Within ωB97X-D3(BJ), gaseous MnS⁻ (septet, anion of: manganese monosulfide) (remark: a ground state's spin is unsure) is found to have a Mn-S distance of 2.160 Å.